First-principles data

2H-gallium phosphide, -1.2% uniaxial strain along [11-20] by PBE => average strain perpendicular to the loading direction 0.245 %
hafnium molybdenum rhenium sulfide (HfMo₂ReS₈) (P3m1, #156), -4.5% uniaxial strain along [0001] by PBE+D3(BJ) => average strain perpendicular to the loading direction 0.303 %
Ge2SbScTe5 (P3m1), +1% uniaxial strain along [1-100] by rev-vdW-DF2 => average strain perpendicular to the loading direction -0.277 %
MgO (P42/mnm), +2% uniaxial strain along [001] by PBEsol => average strain perpendicular to the loading direction -0.920 %
Zr₁₀SiAsSb₆ (P3̄1m, #162), +2% uniaxial strain along [0001] by LDA => average strain perpendicular to the loading direction -0.469 %
barium zirconium titanium oxide (Ba₂ZrTiO₆) (P4/mmm, #123), +2.4% uniaxial strain along [110] by PBE => average strain perpendicular to the loading direction -0.539 %
sodium lanthanum hafnium oxide (NaLaHf₂O₆) (I4̄2m, #121), +1% uniaxial strain along [001] by PBEsol => average strain perpendicular to the loading direction -0.265 %
lutetium silver zinc phosphide (LuAgZnP₂) (P3m1, #156), +1% uniaxial strain along [0001] by PBEsol => average strain perpendicular to the loading direction -0.258 %
In₅Sb₄As (R3m, #160), +1.5% uniaxial strain along [0001] by PBEsol => average strain perpendicular to the loading direction -0.348 %
Sc2O2Te (I4/mmm), +2% uniaxial strain along [001] by PBE => average strain perpendicular to the loading direction -0.261 %
calcium hafnium aluminum carbide (Ca₃Hf₃Al₂C₂) (P4̄m2, #115), +0.5% uniaxial strain along [110] by PBE => average strain perpendicular to the loading direction -0.095 %
barium zirconium niobium oxide (Ba₂ZrNbO₆) (P4/mmm, #123), -3% uniaxial strain along [001] by PBE => average strain perpendicular to the loading direction 0.749 %
tantalum chromium molybdenum nitride (TaCrMo₂N₄) (P6̄m2, #187), -0.75% uniaxial strain along [11-20] by PBEsol => average strain perpendicular to the loading direction 0.172 %
Sn4S7Se (P3m1), +1.5% uniaxial strain along [0001] by PBE+D3(BJ) => average strain perpendicular to the loading direction -0.110 %
aktashite (Cu₆Hg₃As₄S₁₂), +1% uniaxial strain along [0001] by PBE => average strain perpendicular to the loading direction -0.256 %
magnesium zinc oxide (MgZnO₂) (P3m1, #156), -0.75% uniaxial strain along [0001] by PBEsol => average strain perpendicular to the loading direction 0.239 %
indium gallium aluminum oxide (In₂GaAlO₆) (R3, #146), -2.4% uniaxial strain along [1-100] by PBE => average strain perpendicular to the loading direction 0.782 %
CuAl₅ intermetallic (P3̄m1, #164), -3% uniaxial strain along [0001] by PBEsol => average strain perpendicular to the loading direction 1.400 %
HfZr₄C₂N₃ (R3̄m, #166), +1.2% uniaxial strain along [0001] by PBE => average strain perpendicular to the loading direction -0.267 %
WNbAl₁₀ intermetallic (P312, #149), -3% uniaxial strain along [0001] by PBEsol => average strain perpendicular to the loading direction 0.780 %
lithium tantalate (R3̄c, #167), -0.75% uniaxial strain along [1-100] by PBEsol => average strain perpendicular to the loading direction 0.177 %
gallium scandium nitride (GaSc₅N₆) (P6̄m2, #187), -1.5% uniaxial strain along [0001] by r2SCAN => average strain perpendicular to the loading direction 0.422 %
rutile iridium oxide, +2% uniaxial strain along [001] by PBE => average strain perpendicular to the loading direction -0.653 %
cadmium zinc oxide (CdZnO₂) (P3m1, #156), +0.75% uniaxial strain along [0001] by PBEsol => average strain perpendicular to the loading direction -0.319 %